| compound | space group | system | theory | ionization energy [eV] |
|---|---|---|---|---|
| LiCdPSe4 | I-4 | (100) surface, 6.2 Å film | HISS+SOC | 6.87 |
| strontium vanadium oxide SrV3O8 | C2/m | (110) face, slab thickness = 9.3 Å | LDA | 4.98 |